Simulation summary

1. Ba4SiGeS4Se4 (space group Pm), -1.5% axial strain in the [010] direction: DFT (PBEsol) (remark: without LO-TO splitting) top optical phonon 516 cm-1
2. TaPd (space group P4/mmm): WC (remark: without LO-TO splitting) top optical phonon 182 cm-1
3. V3CrRu4 (space group Im-3m): DFT (PBEsol) (remark: without LO-TO splitting) top optical phonon 270 cm-1
4. YNi2GeSb (space group I4mm): r2SCAN meta-GGA (remark: without LO-TO splitting) top optical phonon 264 cm-1
5. Al6MoWCo4 (space group I4/mmm), using the Ti6MoWCo4 cell parameters: PET-OMat-S (machine-learned potential) (remark: without LO-TO splitting) top optical phonon 374 cm-1
6. In5NP3As (space group Imm2), -3% axial strain in the [100] direction: r2SCAN meta-GGA (remark: without LO-TO splitting) top optical phonon 418 cm-1
7. Zr4Mo4Al3Ga (space group Amm2): PET-OMAD-S (machine-learned potential) (remark: without LO-TO splitting) top optical phonon 362 cm-1
8. CaAl2GaSi (space group I4mm), using the BaAl2GaSi cell parameters: HSE06 hybrid DFT (remark: without LO-TO splitting) top optical phonon 319 cm-1
9. CsCu2BiCl6 (space group R-3): DFT (PBEsol) (remark: without LO-TO splitting) top optical phonon 278 cm-1
10. RhPdO2 delafossite, -3% axial strain in the [11-20] direction: DFT (PBEsol) (remark: without LO-TO splitting) top optical phonon 671 cm-1; vs measured: unstrained RhPdO2 (delafossite, R-3m): highest zone-centre phonon 664 cm⁻¹ (A1g, highest of Raman-active modes only, Raman scattering)
11. In2Al3As3P2 (space group Imm2), at a pressure of 6 GPa: r2SCAN meta-GGA (remark: without LO-TO splitting) top optical phonon 448 cm-1
12. ScAuGaAl4 (space group P4/mmm): PET-MAD-S 1.6 (machine-learned potential) (remark: without LO-TO splitting) top optical phonon 335 cm-1